Experiment gives Pd (fcc, Fm-3m) a mean surface energy of 2.1 J/m². According to PBEsol, the face-centered cubic Pd (001) surface (7.9-Å-thick slab) has a surface energy per unit area of 1.93 J m-2.

At the AM05 level, the ZnGaInO4 (11-20) surface (R3m) (6.6-Å-thick slab) (remark: doubtful: it includes the strain energy of another functional's geometry) shows a surface energy per unit area of 1.11 J m-2.

According to PBEsol, a (001) film of ZrO2 (about 8 Å thick, with Sn for the outermost Zr) has a nearest-neighbor distance averaged over all atoms of 2.012 angstrom, a distance between the outermost atomic planes of 6.470 angstrom and a substituent–host NN distance in the slab of 1.945 angstrom.

According to PBEsol, the Ta2O5 (010) surface (Cmmm) (6.5-Å-thick slab) has a surface energy per unit area of 0.78 J m-2.

According to PBEsol, a neutral Ga-site vacancy (V_Ga) in ordered In0.5Ga0.5Te (P4/mmm) (32-atom host supercell) has a density of states N(E) averaged over approximately EF ± 0.4 eV of 0.401 states/eV per atom.

At the PBE level, ordered Sn0.25Ge0.5Si0.25O2 (Pm) shows a bulk elastic modulus of 211 GPa.

At the LDA level, Ag at the Ir position (Ag_Ir) in IrZr2 (I4/mcm) (on 1 of 8 sublattice sites) (remark: doubtful: it includes the strain energy of another functional's geometry) shows a ΔE_sub of 1.96 eV.

Experiment gives Ge3N4 (phase not stated) a density of 5.2 g/cm³. At the PBEsol level, Ge3N4 (I-43d) shows an a-axis length of 6.808 angstrom, a volumetric mass density of 5.767 g/cm³, a nearest-neighbor distance averaged over all atoms of 1.848 angstrom and an average nearest-neighbor distance around Ge (CN = 4) of 1.848 angstrom.

At the PBE level, the Al2CuAg (100) surface (Imm2) (5.8-Å-thick slab) shows a nearest-neighbor distance averaged over all atoms of 2.530 angstrom, a height difference between the highest and lowest nuclei in the film of 5.129 angstrom and a closest atom–atom distance of 2.497 angstrom.

According to PET-OMat-S+D3(BJ) (machine-learned potential), a neutral Mo-site vacancy (V_Mo) in ordered W0.5Mo0.5Se2 (P-6m2) (-1.2% biaxial (0001) strain, 24-atom supercell, elemental reference states) has a ΔEf of 4.81 eV.

According to PBEsol, a neutral O vacancy (site 4 of 4) in CaGa4O7 (C2/c) (24-atom cell) has a theoretical widest DOS gap near the Fermi level EF of 2.328 eV and a theoretical E_LUMO − E_HOMO of 2.328 eV.

According to RPBE, a (0001) film of Ag (about 7 Å thick, with Ni for the outermost Ag) has an electron work function of 4.56 eV.

According to PBE+D3, Si6ON7 (P1) (far pair) (remark: doubtful: it includes the strain energy of another functional's geometry) has a defect pairing energy (negative when pairing is favourable) of -2.064 eV.

At the PBEsol level, the (001) surface of rock-salt TiN (Fm-3m) (10.6 Å film) shows a density of states N(E) averaged over approximately EF ± 0.2 eV of 0.430 states/eV per atom.

At the LAK level, Pd3CoSi8 (Pmmm) shows a density of states N(E) averaged over approximately EF ± 0.4 eV of 0.219 states/eV per atom.

At the LDA level, a neutral Ga self-interstitial (Ga_i) in ordered GaSe0.75S0.25 (P3m1) (32 atoms per supercell, pure elements as reference) (remark: doubtful: it includes the strain energy of another functional's geometry) shows a ΔEf of 1.21 eV.

At the rigid-ion Morse (force field) level, Mg2SiGeO6 (R3) shows a mean atomic volume of 9.5 Å^3/atom.

At the r2SCAN level, Ta at the Ti position (Ta_Ti) (8-fold site) in Nb3Ti7Si6 (P-62m) (with 14.3% tantalum) shows a density of states N(E) averaged over approximately EF ± 0.4 eV of 0.765 states/eV per atom.

According to PBEsol, the Ga2Zn2Na (100) surface (I4/mmm) (4.0-Å-thick slab) (remark: doubtful: it includes the strain energy of another functional's geometry) has a surface energy per unit area of 0.87 J m-2.

At the LDA level, TiSi (Cmmm) shows a density of states N(E) averaged over approximately EF ± 0.4 eV of 0.618 states/eV per atom.

According to PBE, ordered Ta0.5Nb0.5N (Pm) has a density of states N(E) averaged over approximately EF ± 0.4 eV of 0.128 states/eV per atom.

According to LDA, a sheet of MoSeTe (P3m1) (1 layer) (remark: doubtful) has an EA of 4.25 eV.

At the PET-OMat-S (machine-learned potential) level, D022-ordered Ni3Cr (remark: not the ground state) shows a mean atomic volume of 11.0 Å^3/atom.

At the PBE0@PBE level, the tetragonal TlSe (101) surface (I4/mcm) (10.8-Å-thick slab) shows an EA of 3.68 eV.